Formula; Symmetry; Method; ΔE_f [eV atom⁻¹]
KCsAl₂Si₂; P4mm, #99; mBEEF; -0.11